V4AuGeN2 (space group P-6m2, hexagonal)
functional: r2SCAN meta-GGA
reflectance (450 nm): 50 %
reflectance (550 nm): 59 %
reflectance (633 nm): 60 %
reflectance (650 nm): 60 %